Simulation summary

HSE06 gives Tc on C's site in C (space group Fd-3m) (charge 0, spin 1/2, about D2d symmetry, nucleus: Tc with 12 C at 1.83 to 2.59 Å, part of the defect and with the most spin) (remark: transition-metal guests' couplings missed their lab check; the orbital term is left out, and may be large) a smallest-magnitude principal component of the technetium-99 hyperfine interaction of 34.7 MHz, a ⁹⁹Tc principal hyperfine coupling constant of intermediate magnitude of -313 MHz, a ⁹⁹Tc hyperfine A-tensor eigenvalue with the largest absolute value of -313 MHz and a ⁹⁹Tc isotropic HFCC from core polarisation alone of -66.0 MHz.